First-principles data

When Ca$_5$Si$_3$F (I4/mcm) is calculated with DFT (r2SCAN), the V$_{zz}$ at the F nucleus is 0.87 ×10²¹ V/m² and the F quadrupolar asymmetry parameter η$_Q$ is 0.00.

We ran r2SCAN+rVV10 on Cs6OS2 (P21/c) and found that its calculated band gap is 2.46 eV.

We ran r2SCAN + SOC on triclinic Na$_4$P$_4$O$_{12}$·4H$_2$O and found that its VB spin splitting is 0.00 meV, its α (VB spin splitting) is 0.00 eV Å, its magnitude of the conduction-band spin splitting is 0.00 meV and its conduction-band spin-splitting coefficient α is 0.00 eV Å.

When MgScHf$_2$N$_4$ (Imma) is calculated with DFT (r2SCAN), the V$_{zz}$ at the Mg nucleus is 0.03 ×10²¹ V/m², the V$_{zz}$ at the Sc nucleus is 0.26 ×10²¹ V/m², the Sc quadrupolar asymmetry parameter η$_Q$ is 0.50, the absolute value of the nuclear quadrupole coupling constant of scandium is 1.38 MHz and the highest Sc NQR frequency is 0.288 MHz.

When Sr$_3$MnN$_3$ (Cmcm) is calculated with DFT (r2SCAN), the rate of change of the band gap with pressure is 6.7 meV/GPa, the calculated band gap volume deformation potential is -0.52 eV, the calculated derivative of the smallest direct gap with respect to ln V is 0.77 eV, the fractional change in magnetic moment per fractional change in volume is 0.70 and the bulk modulus under hydrostatic loading is 77.2 GPa.

We ran r2SCAN+U+rVV10 on manganese hydrazinium sulfate (P$\bar{1}$) and found that its Neel temperature is 2.2 K, its magnetic ordering temperature in the mean-field approximation is 8.5 K, its Curie-Weiss temperature θ$_{CW}$ is -8.5 K, its energy width of the spin-wave spectrum is 0.88 meV, its maximum magnon velocity is 0.71 km/s and its lowest magnon velocity is 0.09 km/s. Experiment gives it a Néel temperature of 2.09 K (powder, heat capacity) and a Curie-Weiss temperature of -5.5 K (powder, magnetic susceptibility).

We ran DFT (r2SCAN) on Ta$_3$Mn$_2$Fe (P4/mmm) and found that its V$_{zz}$ at the Mn nucleus is -0.22 ×10²¹ V/m², its Mn quadrupolar asymmetry parameter η$_Q$ is 0.00, its absolute value of the nuclear quadrupole coupling constant of manganese is 1.79 MHz, its highest Mn NQR frequency is 0.536 MHz, its V$_{zz}$ at the Fe nucleus is -0.37 ×10²¹ V/m² and its Fe quadrupolar asymmetry parameter η$_Q$ is 0.00.

When CeAm$_5$N$_6$ (C2/m) is calculated with DFT (r2SCAN), the cerium site moment is 0.43 μB.

We ran DFT (r2SCAN) on Ce$_2$ONCl (P3m1) and found that its V$_{zz}$ at the O nucleus is -0.085 ×10²¹ V/m², its O quadrupolar asymmetry parameter η$_Q$ is 0.43, its absolute value of the nuclear quadrupole coupling constant of oxygen is 0.052 MHz, its highest O NQR frequency is 0.015 MHz, its V$_{zz}$ at the N nucleus is -0.73 ×10²¹ V/m² and its N quadrupolar asymmetry parameter η$_Q$ is 0.09.

When K3YSb2O6 (P-3m1) is calculated with DFT (r2SCAN), the volume per atom is 18.7 Å³/atom.

We ran DFT (r2SCAN) on HoNi₅Ge₃ (Pnma, No. 62) and found that its germanium 4p occupation number per atom is 3.1 and its germanium 4p band centre (filled states only, Fermi level at zero) is -4.06 eV.

When KNb8O14 (Pbam) is calculated with DFT (r2SCAN), the mean Bader basin volume V$_{Bader}$ of K is 16.9 Å^3, the mean Bader basin volume V$_{Bader}$ of Nb is 11.1 Å^3 and the mean Bader basin volume V$_{Bader}$ of O is 12.8 Å^3.

We ran DFT (r2SCAN) on TaNb$_4$W$_3$ (Pmna) and found that its real part of the dielectric constant at a wavelength of 633 nm is -2.2 and its imaginary part of the dielectric constant at a wavelength of 633 nm is 22.

When CsYbI3 (Pnma) is calculated with r2SCAN shifted to the HSE06 gap + SOC, the direct absorption onset at α = 1 μm⁻¹ is 2.95 eV, the calculated energy difference ΔE (absorption onset minus band gap) is 0.01 eV, the direct absorption onset at α = 10 μm⁻¹ is 6.80 eV, the direct contribution to the absorption coefficient at 589 nm is 0.00 per μm and the limiting efficiency of a 0.5-micrometre-thick solar cell based on the direct absorption spectrum is 5.1 %.

We ran r2SCAN+rVV10 on C18H20Au2N8 (P-1) and found that its ratio of bulk modulus to shear modulus is 2.39, its longitudinal sound velocity is 3.13 km/s, its transverse wave speed c$_T$ is 1.62 km/s, its v$_m$ is 1.81 km/s, its θ$_{Debye}$ is 253 K and its minimum lattice thermal conductivity κ$_{min}$ is 0.78 W/m-K.

We ran r2SCAN + SOC on FrAgH$_2$ (Fd$\bar{3}$m) and found that its band gap E$_g$ including spin-orbit coupling (r2SCAN) is 2.45 eV.

We ran r2SCAN+rVV10 on C$_{14}$H$_{14}$OSe (P$\bar{1}$) and found that its single-crystal elastic constant C45 is -0.8 GPa, its single-crystal elastic constant C46 is 0.3 GPa and its single-crystal elastic constant C56 is -2.1 GPa.

We ran DFT (r2SCAN) on BaZn2P2 (Pnma) and found that its rate of change of the band gap with pressure is -37.4 meV/GPa, its calculated band gap volume deformation potential is 2.51 eV, its calculated derivative of the smallest direct gap with respect to ln V is 2.51 eV and its bulk modulus under hydrostatic loading is 67.0 GPa.

We ran DFT (r2SCAN) on Fe$_3$Rh$_{13}$ (Amm2) and found that its mean Bader charge on iron atoms is 0.72 e and its mean Bader charge on rhodium atoms is -0.17 e.

When Al$_4$SnTe$_7$ (Pmn2$_1$) is calculated with r2SCAN+rVV10, the K$_0$ is 21 GPa.

We ran DFT (r2SCAN) on BaCa$_3$(CO$_3$)$_4$ (R32) and found that its rate of change of the band gap with pressure is 29.8 meV/GPa, its calculated band gap volume deformation potential is -2.15 eV and its bulk modulus under hydrostatic loading is 71.9 GPa.

We ran DFT (r2SCAN) on PbCdF4 (P4/mmm) and found that its lead 6s occupation number per atom is 1.9, its normalized first moment of the occupied Pb 6s projected density of states about the VBM is -4.33 eV, its lead 6p occupation number per atom is 0.7, its normalized first moment of the occupied Pb 6p projected density of states about the VBM is -3.45 eV, its cadmium 4d occupation number per atom is 10 and its normalized first moment of the occupied Cd 4d projected density of states about the VBM is -6.13 eV.

We ran r2SCAN+rVV10 on C$_7$H$_{16}$N$_2$O$_4$S (P$\bar{1}$) and found that its energy above hull (E$_{hull}$) is 174 meV per atom, its cohesive energy is 4.24 eV per atom and its ρ$_{calc}$ is 1.56 g/cm^3.

When LaYPd$_4$Al$_2$ (P$\bar{6}$m2) is calculated with DFT (r2SCAN), the lanthanum 5d occupation number per atom is 2.0, the lanthanum 5d band centre (filled states only, Fermi level at zero) is -2.43 eV, the lanthanum 4f occupation number per atom is 0.2, the lanthanum 4f band centre (filled states only, Fermi level at zero) is -2.34 eV, the yttrium 4d occupation number per atom is 1.9 and the yttrium 4d band centre (filled states only, Fermi level at zero) is -2.65 eV.

We ran DFT (r2SCAN) on HoIr$_3$B$_2$ (P6/mmm) and found that its G is 136 GPa, its Young's modulus is 348 GPa, its Poisson ratio is 0.28, its ρ$_{calc}$ is 15.9 g/cm^3, its bulk modulus under hydrostatic loading is 267 GPa and its universal anisotropy is 0.41.

We ran DFT (r2SCAN) on BaSrInGa (Amm2) and found that its reflectance dip wavelength is 650 nm and its R$_{min}$ at the reflectivity dip is 46 %.

When KInBr4 (Pnna) is calculated with r2SCAN+rVV10 shifted to the HSE06 gap, the refractive index along the a axis at 589 nm is 1.84, the RI at 589 nm (along b) is 1.84 and the refractive index for 589 nm light polarised parallel to the c-axis is 1.83.

We ran r2SCAN+rVV10 on C11H19NO8 (P21) and found that its mean Bader basin volume V$_{Bader}$ of C is 7.3 Å^3, its mean Bader basin volume V$_{Bader}$ of H is 5.0 Å^3, its mean Bader basin volume V$_{Bader}$ of O is 15.9 Å^3 and its mean Bader basin volume V$_{Bader}$ of N is 7.3 Å^3.

When Li4RaAs2 (R-3m) is calculated with DFT (r2SCAN), the Li–As nearest-neighbor distance is 2.62 Å and the Ra–As nearest-neighbor distance is 3.52 Å.

We ran DFT (r2SCAN) on NaLuCr$_2$O$_8$ (I$\bar{4}$m2) and found that its volume per atom is 12.7 Å³/atom.

When HfCuGa (P6$_3$/mmc) is calculated with DFT (r2SCAN), the Fermi-level density of states g(E$_F$) in the presence of SOC is 0.61 per eV per atom.

When ScMgRh$_2$ (P4/mmm) is calculated with DFT (r2SCAN), the ΔH$_f$ is -0.83 eV per atom.